Simulation summary

## Al [Fm-3m], interstitial Ar, most stable site, Ar takes a site of Al and pushes that atom out, Ar next to 15 Al, host Al displaced off the lattice sites
r2SCAN results
remark: rough, from a coarse k-mesh
V_rel: 48.5 Å³

## hydroxylated α-Al2O3(0001) (15.3 bridging OH/nm²), C atom (bonded to H and 2 C; one of 7 alike) of intact adsorbed MgCp2, adsorption density 0.73 nm⁻²
PBEsol ΔSCF on r2SCAN+rVV10 geometries results
remark: its lab check passed, but had no case like this; partly dissociated, with a bond stretched by over 18%
BE(C 1s) relative to E_vac of the surface prior to adsorption (single-line experimental calibration): 287.08 eV

## γ-InSe:Cl (R3m) with 2% of Se replaced by Cl (3.4 × 10^20 cm^-3), bulk layered crystal, neutral dopants (q = 0) in a periodic array, site coordinated by 3 In in the higher-z half of its layer, cell vectors fixed at the undoped r2SCAN+rVV10 lattice, no spin-orbit interaction
TASK on r2SCAN+rVV10 geometries results
remark: the same calculation in HSE06 missed its lab check
calculated dopant-induced band-gap change ΔEg between host-derived band edges: -0.030 eV

## reaction Al(CH3)3* → Al(CH3)2* + CH3* on Al/Sc-terminated Al3Sc(111) precovered with 2.5 Me-amd per nm², 2.03 nm² cell, Me-amd: N,N'-dimethylacetamidinate
harmonic transition-state theory on r2SCAN+rVV10//rev-vdW-DF2 results
remark: the same calculation in rev-vdW-DF2 missed its lab check on clean surfaces' barriers; the layer rearranges into a higher form than its reference, and a lower one may exist; the barrier may be too high, as the path starts above the reactants' lowest state; the surface itself rearranges
decadic logarithm of the forward rate coefficient in s⁻¹ at 200 °C: 3.1
decadic logarithm of the forward rate coefficient in s⁻¹ at 300 °C: 4.6
decadic logarithm of the forward rate coefficient in s⁻¹ at 400 °C: 5.7

## N on Si's site near the interface of SiO2 on Si(001) (model 2), 3.1 Å from interface 1 on the Si side
r2SCAN results
remark: one site in one model; shallow levels aren't counted
stable charge state at the Si VBM: 0.00 e
thermodynamically stable charge state for EF at the Si CBM: -1 e

## ZnSe, phosphorus substituting for selenium, charge -1, atom: Se with 4 Zn at 2.44 to 2.50 Å, 4.0 Å from the defect
r2SCAN results
Se Bader charge q (ground state): -0.80 e
change in Se Bader charge relative to the perfect crystal: 0.00 e

## bare NiSi (010) substrate (Pnma axes, b < a, c), surface Si atom (bonded to 4 Ni and Si, and to In of the adsorbate; level with the adsorbate-free surface's top heavy atom) beside intact adsorbed InCl3, adsorption density 0.89 nm⁻²
r2SCAN ΔSCF on r2SCAN+rVV10 geometries results
remark: its lab check passed, but had no case like this; the thin slab distorts; the surface is metastable, as it has a lower form; partly dissociated, with a bond stretched by over 18%; at best metastable, as a reacted form is lower
Si 2p3/2 binding energy (referenced to the Fermi level, calibrated to one measured line): 99.36 eV
ΔEB(Si 2p3/2) relative to the substrate line: -0.20 eV
initial-state Si 2p3/2 chemical shift referenced to the substrate signal: -0.09 eV
final-state (screening) contribution to the Si 2p3/2 binding energy shift from the substrate line: -0.11 eV

## decomposition of surface-bound Mo(cyclo-CCHCHCHCH)(CO)₂(NO) to adsorbed Mo(CO)₂(NO) and adsorbed cyclo-CCHCHCHCH on molybdenum (110)
harmonic transition-state theory on RPBE//rev-vdW-DF2 results
remark: a ligand is bound by another atom than usual; an adsorbate's ring lies on the surface, and has nearly left its metal; the barrier may be far too high, as the path may not begin at the reactant's lowest pose
decadic logarithm of the forward rate coefficient in s⁻¹ at 200 °C: 1.0
decadic logarithm of the forward rate coefficient in s⁻¹ at 300 °C: 3.1
decadic logarithm of the forward rate coefficient in s⁻¹ at 400 °C: 4.6

## protolytic elimination of HF from RuOF4 + CH3OH to form RuO(CH3O)F3 in the gas phase
transition-state theory with Eckart tunneling on ωB97M-V//ωB97X-D3(BJ) results
remark: this method missed its lab check on rates; overstated, as the saddle lies below the reactants
base-10 logarithm of the high-pressure-limit probability of reaction per collision at 100 °C: -4.3
base-10 logarithm of the high-pressure-limit probability of reaction per collision at 200 °C: -4.4
base-10 logarithm of the high-pressure-limit probability of reaction per collision at 300 °C: -4.5
base-10 logarithm of the high-pressure-limit probability of reaction per collision at 400 °C: -4.5

## Mg-doped Σ7 (321)[-111] symmetric tilt grain boundary in fcc Ir, preferred segregation site, areal solute density 1/0.83 nm⁻²
r2SCAN results
shortest Mg-Ir distance from the solute: 2.68 Å
q_Bader of the Mg solute: 1.65 e
Voronoi cell volume of the Mg solute: 15.7 Å³

## a-InGaO (In:Ga = 1:1), H atom (neighbours Ga at 1.55 Å (which has 4 O), In at 2.02 Å (6 O); nearest O at 2.23 and 2.39 Å) at interstitial H (charge -1; as H on metal; nearest metals Ga at 1.5 Å, In at 2.0 Å, In at 2.8 Å, Ga at 3.1 Å and In at 3.5 Å)
LAK on r2SCAN geometries results
remark: such values missed their lab check, which had only other elements; a learned potential made the glass; usually not the lowest form at this charge
C_Q(²H): 0.107 MHz
EFG asymmetry parameter η: 0.12

## the reaction IrF6* → IrF5* + F* on Si-terminated IrSi(011) (axes b < a < c) precovered with 3.8 N(CH3)2 per nm², 1.57 nm² cell
harmonic transition-state theory on optB88-vdW//rev-vdW-DF2 results
remark: the same calculation in rev-vdW-DF2 missed its lab check on clean surfaces' barriers; the layer rearranges into a higher form than its reference, and a lower one may exist; any barrier to entering the layer is left out; may be too fast, as any rise to the separated fragments isn't counted
log10(reaction probability per collision from the gas) at 300 °C, site blocking by the layer ignored: 0.0

## AlN, zinc–vacancy defect pair (Zn_Al–Vac_N), charge +1, spin 1/2, about Cs symmetry, nucleus: Zn with 3 N at 1.95 to 1.97 Å, part of the defect, 3.38 Å from the atom with the most spin
HSE06 results
remark: the isotropic part lacks core polarization
⁶⁷Zn Fermi contact parameter a: 0.36 MHz
⁶⁷Zn dipolar hyperfine coupling T (A∥ = a_iso + 2T): 4.85 MHz

## pristine β-Si3N4(0001), band of the N-C stretch of CH3 bonded to N (mixed with the N-C stretch of CH2 bonded to C and N; the higher in wavenumber of 2 such; one mode per cell) at the reacting site after the step Hf(NEtMe)4 → Hf(NEtMe)3* + NEtMe*, 1.5 nm² surface cell
PBEsol results
remark: not checked against measurements; the product may have lower forms; rough, from few k-points
in-plane IR intensity per cell (x + y): 100 km/mol

## bare Re(0001), ordered monolayer of the phosphonic acid C8H19O3P (R-PO(OH)2 → RPO3H* + ½ H2, R = octyl)
BEEF-vdW on rev-vdW-DF2 geometries results
remark: this kind of calculation missed its lab check
packing density with the lowest energy per molecule among 3.81, 4.36 and 5.08: 3.81 molecules/nm²

## a-InZnO (In:Zn = 2:1), O atom (neighbours Zn at 2.13 Å (which has 4 O), In at 2.16 Å (6 O), In at 2.16 Å (5 O), In at 2.24 Å (6 O); 1.73 Å from the defect) at an O vacancy (charge +2; the missing O was bonded to 3 In and 1 Zn; nearest metals Zn at 2.0 Å, In at 2.4 Å, In at 2.5 Å, In at 2.6 Å and In at 3.3 Å), convolved with a 1 eV broadening function, energies calibrated on the observed peak of ZnO
LAK with a full core hole on r2SCAN geometries results
remark: such values missed their lab check; a learned potential made the glass
O K-edge absorption onset at a cross section of 0.25 Mb: 531.35 eV
spectral centroid Ec of the oxygen K-edge absorption in the range 528 to 548 eV: 538.18 eV
O K-edge XANES peak energy (peak 1 of 3): 533.8 eV
E_peak (O K-edge XAS, 2nd of 3 peaks): 539.6 eV
O K-edge XANES peak position (peak 3 of 3): 542.8 eV

## cleavage of AlH3Cl* into AlH3* + Cl* on a D0₂₃ ZrAl3(110) slab terminated by Al
rev-vdW-DF2 results
aluminum-chlorine distance in the activated complex (bond being broken): 3.19 Å
magnitude of the TS imaginary frequency with the slab atoms held fixed: 60 cm^-1
q_ads(TS), net Bader charge: -1.92 e
zero-point vibrational energy correction to the forward reaction barrier: -0.03 eV

## Mn substituting for Ni at the Σ7 (321)[-111] symmetric tilt grain boundary in CsCl-type NiAl, most stable site, one solute atom per 0.92 nm²
r2SCAN results
shortest Mn-Al distance from the solute: 2.49 Å
shortest Mn-Ni distance from the solute: 2.58 Å
q_Bader of the Mn solute: -0.15 e
Hirshfeld spin moment of the Mn solute: 3.49 μB
Voronoi cell volume of the Mn solute: 14.2 Å³

## GaAs, beryllium–vacancy defect pair (Be_Ga–Vac_As), M_tot = 0 μ_B at q = 0, M_tot = 1 μ_B at q = -1, metastable state at q = 0
HISS results
remark: one charge is never the lowest (negative U); this method missed its lab check
acceptor ionization energy (0/−1): 1.35 eV
E_CBM - E(0/−1): 0.37 eV

## TS3 (MoO2(OH)-OMoO2OH + HF, Mo–O cleavage path, MoO3 cluster model, aq.), 6 further explicit waters, etchant at 1 mol/L, a path on which the metal first binds the new group; at this point: Mo-O breaks
B3LYP-D4/C-PCM results
Mo-O bond distance (bond to the leaving group): 2.792 Å
absolute value of the imaginary frequency: 41 cm^-1

## SnS-type SiGeS2 monolayer, SiS side up and GeS side down, geometry optimization started from a polar phase
r2SCAN results
remark: not checked against measurements; another form is lower than the polar one
VBM relative to the vacuum level above: -5.738 eV
CB edge position vs. top vacuum level: -3.967 eV

## Si replacing Ga near the interface of an amorphous SiO2 layer on amorphous InGaZnO4, within a-InGaZnO4, 3.0 Å beyond interface 2, first shell of 4 O
HISS results
remark: one site in one model; shallow levels aren't counted
charge state stable throughout the band gap of amorphous InGaZnO4: 1 e

## In-Ga-Zn oxide (amorphous, 3:1:2 metal atomic ratio), In atom (with a share of the trapped electrons; neighbours O at 2.06, 2.09 and 2.15 Å; nearest metal In at 2.92 Å; 1.46 Å from the defect) at an O vacancy (charge 0; the missing O was bonded to 3 In and 1 Ga; nearest metals In at 1.5 Å, Ga at 1.8 Å, In at 2.3 Å, In at 2.4 Å and Zn at 3.0 Å)
HSE06 ΔSCF on r2SCAN geometries results
remark: not checked against measurements; a learned potential made the glass; it may ionize in a larger cell
In 3d BE shift vs. mean In BE of the defect-free film: -0.25 eV

## GaN, lithium–fluorine defect pair (Li_Ga–F_i), net magnetization 0 μB (q = -1), 1 μB (q = -2)
HISS results
offset ΔQ of the potential energy curve minima for charge states -1 and -2: 6.05 amu^½ Å
largest atomic displacement between the -1 and -2 charge states: 1.27 Å

## In-Ga-Zn oxide (amorphous, 1:4:1 metal atomic ratio), O atom (bonded to 3 Ga and 1 Zn; 2.31 Å from the defect) at an O vacancy holding one H (charge +1; as H on metal; the missing O was bonded to 1 In, 1 Ga and 2 Zn; nearest metals Zn at 1.9 Å, Zn at 1.9 Å, In at 2.2 Å, Ga at 2.5 Å and Ga at 3.6 Å)
LAK on r2SCAN geometries results
remark: such values missed their lab check; a learned potential made the glass
¹⁷O quadrupole coupling constant (C_Q): 1.32 MHz

## interstitial H near the interface of amorphous SiO2 on β-Ga2O3(010), 3.4 Å into the amorphous SiO2 from interface 1, bonded to 1 O at charge +1, bonded to 1 Si at charge -1
HSE06 results
remark: one site in one model; a metastable level; its depth differs with its charge; this method missed its lab check; includes rebonding
total mass-weighted displacement, 0/-1: 8.5 amu^½ Å

## amorphous SiO2 with 2.1 OSiMe3 and 2.1 OH per nm², etch step (*O)3Si(OSi(CH3)3) + H2O(g) → (*O)2Si(OH)(OSi(CH3)3) + *OH (H2O breaking the Si-O back bond), at the Si that starts bonded to O at 1.59, O at 1.61, O at 1.65 and O at 1.65 Å, whose 1.65 Å bond breaks, 1.45 nm² cell
transition-state theory on HSE06-D3(BJ)//r2SCAN+rVV10 with a CCSD(T) cluster correction results
remark: r2SCAN+rVV10 missed its lab check on barriers; one patch of a glass that a learned potential made; one site of one small amorphous model
log10 of the elementary-step rate per free surface site in s⁻¹ from the gas at p = 1 Torr and T = 25 °C: -16.3
log10 of the elementary-step rate per free surface site in s⁻¹ from the gas at p = 1 Torr and T = 250 °C: -8.7
log10 of the elementary-step rate per free surface site in s⁻¹ from the gas at p = 1 Torr and T = 600 °C: -4.5
log10 of the rate constant in s⁻¹ for reaction from the adsorbed state at 25 °C: -10.9
log10 of the rate constant in s⁻¹ for reaction from the adsorbed state at 250 °C: -1.6
log10 of the rate constant in s⁻¹ for reaction from the adsorbed state at 600 °C: 3.3

## (2×1) Si(100) dimer surface with OH–dimer–H units, OH consistently on the same side of the row, one impact of a neutral 25 eV Ar atom, incident along the normal, aimed at a point 0.1 Å from the highest Si atom, on a line that passes 0.97 Å from H 2.0 Å above the top and 0.73 Å from O 1.5 Å above the top, slab at 0 K, at the moment of the greatest force on the projectile
r2SCAN results
remark: not checked against measurements; one trajectory, not a mean
potential energy change ΔE_pot from the resting slab and far-off projectile: 7.13 eV

## CHCCHCCF2* → CCCHCCF2* + H* on Al/Cu-terminated θ-CuAl2(101)
harmonic transition-state theory on optB88-vdW//rev-vdW-DF2 results
remark: the same calculation in rev-vdW-DF2 missed its lab check on barriers; the surface itself rearranges
decadic logarithm of the forward rate coefficient in s⁻¹ at 200 °C: -0.2
decadic logarithm of the forward rate coefficient in s⁻¹ at 300 °C: 2.2
decadic logarithm of the forward rate coefficient in s⁻¹ at 400 °C: 4.0
lg(k_rev/s⁻¹) at 300 °C, site-normalised, unit coverages: 3.1
log10 of the reactive sticking probability at 300 °C: 0.0

## a-InGaO (In:Ga = 1:5), In atom (bonded to 6 O at 2.07 to 2.42 Å), quenched sample no. 6, free of defects
r2SCAN results
remark: such values missed their lab check, which had only other elements; a learned potential made the glass
C_Q (e²qQ/h) of ¹¹⁵In: 273 MHz
EFG asymmetry parameter η: 0.85

## CHCHCCHCHCHC adsorbed on Rh(100)
optB88-vdW//rev-vdW-DF2 results
remark: the same calculation in rev-vdW-DF2 missed its lab check
E_form using CH4 gas and H2 gas as references: 5.92 eV

## m-HfO2, lanthanum–tantalum defect pair (La_Hf–Ta_Hf), lowest-energy structure taken separately for each charge
HSE06 results
remark: not checked against measurements
defect relaxation volume for q = 0: 10.2 Å³
slope of the defect formation energy versus biaxial strain in the (001) plane (tensile positive) for charge state 0: -181 meV/%
strain derivative of the defect formation energy under uniaxial tension along [100], charge state 0: -65 meV/%